DFT results

| Formula | Space group | Method | Result |
|---|---|---|---|
| InNb<sub>3</sub>Ti<sub>4</sub> | P4/mmm | DFT (r2SCAN) | electric field gradient V<sub>zz</sub> at Ti -1.15 ×10²¹ V/m²; EFG asymmetry (Ti) 0.41; Ti quadrupolar coupling constant C<sub>Q</sub> (absolute value) 6.88 MHz; highest pure quadrupole resonance frequency of titanium 1.45 MHz; electric field gradient V<sub>zz</sub> at In 0.33 ×10²¹ V/m²; EFG asymmetry (In) 0.00 |
| Br<sub>5</sub>K<sub>2</sub>LiPb | Cmc2<sub>1</sub> | r2SCAN+rVV10 | electric field gradient V<sub>zz</sub> at Li 0.108 ×10²¹ V/m²; EFG asymmetry (Li) 0.28; Li quadrupolar coupling constant C<sub>Q</sub> (absolute value) 0.104 MHz; highest pure quadrupole resonance frequency of lithium 0.053 MHz; electric field gradient V<sub>zz</sub> at Pb -11.2 ×10²¹ V/m²; EFG asymmetry (Pb) 0.40 |
| BiLa<sub>3</sub>O<sub>7</sub> | Cmcm | DFT (r2SCAN) | electric field gradient V<sub>zz</sub> at Bi 28.0 ×10²¹ V/m²; EFG asymmetry (Bi) 0.38; Bi quadrupolar coupling constant C<sub>Q</sub> (absolute value) 286 MHz; highest pure quadrupole resonance frequency of bismuth 47.1 MHz |
| EuNiAs2 | Cmcm | DFT (r2SCAN) | electric field gradient V<sub>zz</sub> at Eu 3.27 ×10²¹ V/m²; EFG asymmetry (Eu) 0.38; Eu quadrupolar coupling constant C<sub>Q</sub> (absolute value) 71.3 MHz; highest pure quadrupole resonance frequency of europium 20.8 MHz; electric field gradient V<sub>zz</sub> at Ni 2.01 ×10²¹ V/m²; EFG asymmetry (Ni) 0.43 |
| C2H9AgN2O2 | No. 14 | r2SCAN+rVV10 | electric field gradient V<sub>zz</sub> at Ag -25.3 ×10²¹ V/m²; EFG asymmetry (Ag) 0.01 |
| Sr3Pd6As4P2 | Immm | DFT (r2SCAN) | electric field gradient V<sub>zz</sub> at As 15.9 ×10²¹ V/m²; EFG asymmetry (As) 0.07; As quadrupolar coupling constant C<sub>Q</sub> (absolute value) 120 MHz; highest pure quadrupole resonance frequency of arsenic 59.8 MHz; electric field gradient V<sub>zz</sub> at P 3.58 ×10²¹ V/m²; EFG asymmetry (P) 0.45 |
| BrEuO<sub>2</sub>Sb | Cmcm | DFT (r2SCAN) | electric field gradient V<sub>zz</sub> at Br 0.55 ×10²¹ V/m²; EFG asymmetry (Br) 0.14; Br quadrupolar coupling constant C<sub>Q</sub> (absolute value) 4.11 MHz; highest pure quadrupole resonance frequency of bromine 2.06 MHz |
| Ge<sub>2</sub>Rh<sub>3</sub>Sc<sub>3</sub>Si | P-62m | DFT (r2SCAN) | electric field gradient V<sub>zz</sub> at Ge -5.15 ×10²¹ V/m²; EFG asymmetry (Ge) 0.00; Ge quadrupolar coupling constant C<sub>Q</sub> (absolute value) 24.4 MHz; highest pure quadrupole resonance frequency of germanium 4.07 MHz; electric field gradient V<sub>zz</sub> at Si -1.64 ×10²¹ V/m²; EFG asymmetry (Si) 0.00 |
| MnFeP2 | Pmc21 | DFT (r2SCAN) | electric field gradient V<sub>zz</sub> at Mn 2.30 ×10²¹ V/m²; EFG asymmetry (Mn) 0.92; Mn quadrupolar coupling constant C<sub>Q</sub> (absolute value) 18.4 MHz; highest pure quadrupole resonance frequency of manganese 4.93 MHz; electric field gradient V<sub>zz</sub> at Fe -5.37 ×10²¹ V/m²; EFG asymmetry (Fe) 0.66 |
| CrCuFeO<sub>4</sub> | P4<sub>1</sub>22 | r2SCAN+U | electric field gradient V<sub>zz</sub> at Cr -0.90 ×10²¹ V/m²; EFG asymmetry (Cr) 0.08; Cr quadrupolar coupling constant C<sub>Q</sub> (absolute value) 3.25 MHz; highest pure quadrupole resonance frequency of chromium 1.63 MHz |
| Ba<sub>4</sub>InNbO<sub>8</sub> | Cmmm | DFT (r2SCAN) | electric field gradient V<sub>zz</sub> at In -10.4 ×10²¹ V/m²; EFG asymmetry (In) 0.06; In quadrupolar coupling constant C<sub>Q</sub> (absolute value) 195 MHz; highest pure quadrupole resonance frequency of indium 32.4 MHz; electric field gradient V<sub>zz</sub> at Nb 1.16 ×10²¹ V/m²; EFG asymmetry (Nb) 0.62 |
| C<sub>3</sub>Ge<sub>3</sub>Sc<sub>2</sub>W<sub>4</sub> | C2/c | DFT (r2SCAN) | electric field gradient V<sub>zz</sub> at Sc -1.56 ×10²¹ V/m²; EFG asymmetry (Sc) 0.58; Sc quadrupolar coupling constant C<sub>Q</sub> (absolute value) 8.28 MHz; highest pure quadrupole resonance frequency of scandium 1.71 MHz |
| Cl<sub>8</sub>Co<sub>2</sub>Cs<sub>3</sub> | R-3m | r2SCAN+U+rVV10 | electric field gradient V<sub>zz</sub> at Co 7.92 ×10²¹ V/m²; EFG asymmetry (Co) 0.09; Co quadrupolar coupling constant C<sub>Q</sub> (absolute value) 80.5 MHz; highest pure quadrupole resonance frequency of cobalt 17.2 MHz |
| InSn | P2<sub>1</sub>/m | DFT (r2SCAN) | electric field gradient V<sub>zz</sub> at In -5.71 ×10²¹ V/m²; EFG asymmetry (In) 0.02; In quadrupolar coupling constant C<sub>Q</sub> (absolute value) 107 MHz; highest pure quadrupole resonance frequency of indium 17.8 MHz; electric field gradient V<sub>zz</sub> at Sn -5.84 ×10²¹ V/m²; EFG asymmetry (Sn) 0.07 |
| K2SbCl5 | P21/c | r2SCAN+rVV10 | electric field gradient V<sub>zz</sub> at Sb -14.9 ×10²¹ V/m²; EFG asymmetry (Sb) 0.12; Sb quadrupolar coupling constant C<sub>Q</sub> (absolute value) 196 MHz; highest pure quadrupole resonance frequency of antimony 58.5 MHz |
| NiSi<sub>2</sub>Y | R-3m | DFT (r2SCAN) | electric field gradient V<sub>zz</sub> at Si 0.11 ×10²¹ V/m²; EFG asymmetry (Si) 0.00 |
| As<sub>2</sub>InPd<sub>7</sub>Te<sub>2</sub> | I4/mmm | DFT (r2SCAN) | electric field gradient V<sub>zz</sub> at As -9.03 ×10²¹ V/m²; EFG asymmetry (As) 0.00; As quadrupolar coupling constant C<sub>Q</sub> (absolute value) 67.9 MHz; highest pure quadrupole resonance frequency of arsenic 34.0 MHz; electric field gradient V<sub>zz</sub> at Te -15.8 ×10²¹ V/m²; EFG asymmetry (Te) 0.00 |
| C<sub>2</sub>Hf<sub>4</sub>InSe | P-6m2 | DFT (r2SCAN) | electric field gradient V<sub>zz</sub> at Se 10.6 ×10²¹ V/m²; EFG asymmetry (Se) 0.00 |
| LiP<sub>2</sub>Pd<sub>2</sub>Y | P-3m1 | DFT (r2SCAN) | electric field gradient V<sub>zz</sub> at P 1.89 ×10²¹ V/m²; EFG asymmetry (P) 0.00 |
| Al<sub>3</sub>Ca<sub>2</sub>Pt<sub>4</sub>Sn | P-4m2 | DFT (r2SCAN) | electric field gradient V<sub>zz</sub> at Ca 1.22 ×10²¹ V/m²; EFG asymmetry (Ca) 0.40; Ca quadrupolar coupling constant C<sub>Q</sub> (absolute value) 1.20 MHz; highest pure quadrupole resonance frequency of calcium 0.253 MHz; electric field gradient V<sub>zz</sub> at Sn -3.43 ×10²¹ V/m²; EFG asymmetry (Sn) 0.00 |
| FeMnV<sub>6</sub> | Pm-3 | DFT (r2SCAN) | electric field gradient V<sub>zz</sub> at V 4.64 ×10²¹ V/m²; EFG asymmetry (V) 0.01; V quadrupolar coupling constant C<sub>Q</sub> (absolute value) 5.83 MHz; highest pure quadrupole resonance frequency of vanadium 1.25 MHz; electric field gradient V<sub>zz</sub> at Mn 0.00 ×10²¹ V/m²; electric field gradient V<sub>zz</sub> at Fe 0.00 ×10²¹ V/m² |
| GaLaNiRhSn | P4/nmm | DFT (r2SCAN) | electric field gradient V<sub>zz</sub> at La -0.17 ×10²¹ V/m²; EFG asymmetry (La) 0.00; La quadrupolar coupling constant C<sub>Q</sub> (absolute value) 0.843 MHz; highest pure quadrupole resonance frequency of lanthanum 0.181 MHz; electric field gradient V<sub>zz</sub> at Rh -3.19 ×10²¹ V/m²; EFG asymmetry (Rh) 0.00 |
| F<sub>9</sub>GaNa<sub>2</sub>Rb<sub>3</sub> | P-3m1 | DFT (r2SCAN) | electric field gradient V<sub>zz</sub> at Na -0.23 ×10²¹ V/m²; EFG asymmetry (Na) 0.00; Na quadrupolar coupling constant C<sub>Q</sub> (absolute value) 0.590 MHz; highest pure quadrupole resonance frequency of sodium 0.295 MHz; electric field gradient V<sub>zz</sub> at Ga 0.00 ×10²¹ V/m² |
| AsIn<sub>3</sub>Se<sub>3</sub> | Pmn2<sub>1</sub> | r2SCAN+rVV10 | electric field gradient V<sub>zz</sub> at As -2.66 ×10²¹ V/m²; EFG asymmetry (As) 0.51; As quadrupolar coupling constant C<sub>Q</sub> (absolute value) 20.0 MHz; highest pure quadrupole resonance frequency of arsenic 10.4 MHz |